First-principles data

According to r2SCAN+D4, the (100) surface of InGaAl3P5 (space group Imm2) (7.8 Å film) has an ionization potential (IP) of 5.70 eV.
At the optB88-vdW level, a (110)-oriented orthorhombic ordered HgSe₀.₅Te₀.₅ surface (space group No. 31) (8.0 Å slab) shows an ionization potential (IP) of 5.34 eV.
At the HSE06+D3(BJ) level, a sheet of Sb2SSeTe (space group C2/m) (2 layers) shows an ionization potential (IP) of 5.18 eV.
At the optB88-vdW level, the (100) facet of orthorhombic strontium peroxide (SrO₂) (space group No. 71) (14.7 Å slab) shows an ionization potential (IP) of 3.45 eV.
At the HSE06@PBE level, an isolated sheet of epsilon-indium monoselenide (3 monolayers) shows an ionization potential (IP) of 5.88 eV.
At the PBEsol level, a (110)-oriented triclinic PdSeI₂ surface (space group No. 2) (10.7 Å slab) shows an ionization potential (IP) of 5.72 eV.
According to mBEEF, a (112̄0)-oriented rhombohedral InLi₂RbCl₆ surface (space group No. 148) (12.7 Å slab) has an ionization potential (IP) of 7.87 eV.
According to LDA, a (010)-oriented orthorhombic FeGeOS surface (space group No. 19) (3.6 Å slab) has an ionization potential (IP) of 4.58 eV.
At the HSE06 level, a (001)-oriented monoclinic ordered In₀.₅Ga₀.₅AlO₃ surface (space group No. 15) (7.8 Å slab) shows an ionization potential (IP) of 7.61 eV.
According to HSE06, a (010)-oriented monoclinic HgCu₂SiSSe₃ surface (space group No. 8) (12.0 Å slab) has an ionization potential (IP) of 6.14 eV.
At the LDA level, a (001)-oriented monoclinic GaInTe₃ surface (space group No. 14) (22.1 Å slab) shows an ionization potential (IP) of 5.20 eV.
At the LDA level, the (010) surface of Ga2AlAsSe3 (space group Cm) (9.7 Å film) (remark: doubtful: the cell's symmetry or starting geometry may have kept it from a lower structure) shows an ionization potential (IP) of 5.13 eV.
According to optB88-vdW, a (112̄0)-oriented hexagonal MoZnN₂ surface (space group No. 186) (7.2 Å slab) has an ionization potential (IP) of 4.30 eV.
According to HSE06, the (11-20) surface of MgHgS2 (space group R-3m) (7.9 Å film) has an ionization potential (IP) of 6.72 eV.
According to HSE06, a (112̄0)-oriented rhombohedral ordered Cd₀.₄Hg₀.₆S₀.₄Te₀.₆ surface (space group No. 160) (6.6 Å slab) has an ionization potential (IP) of 5.67 eV.
At the HSE06 level, the (100) surface of GaAl2N3 (space group C2/m) (12.3 Å film) shows an ionization potential (IP) of 5.24 eV.
At the PBEsol level, the (10-10) surface of Tl2ZrF6 (space group P-3m1) (10.5 Å film) shows an ionization potential (IP) of 7.27 eV.
According to r2SCAN, a (101̄0)-oriented trigonal Co₂CdF₆ surface (space group No. 162) (13.4 Å slab) (remark: doubtful: the cell isn't fully relaxed) has an ionization potential (IP) of 5.31 eV.
According to HSE12s+SOC, the (001) surface of RbSbO2 (space group C2/c) (4.7 Å film) has an ionization potential (IP) of 5.13 eV.
According to PBEsol, the (010) surface of RbAgH2Br4 (space group I222) (8.1 Å film) has an ionization potential (IP) of 6.02 eV.
At the LDA level, a (010)-oriented monoclinic SnGeBi₂Se₅ surface (space group No. 8) (5.8 Å slab) shows an ionization potential (IP) of 5.01 eV.
At the PBEsol level, a (100)-oriented orthorhombic CoNaF₃ surface (space group No. 62) (5.6 Å slab) (remark: not the ground state) shows an ionization potential (IP) of 4.61 eV.
At the HSE06+D3 level, an isolated sheet of rhombohedral MgCaP₂Se₆ (space group No. 146) (3 monolayers) shows an ionization potential (IP) of 6.87 eV.
At the HSE06 level, a (100) thin film of FeCuCa₂O₃S (~8 Å thick) shows an ionization potential (IP) of 4.06 eV.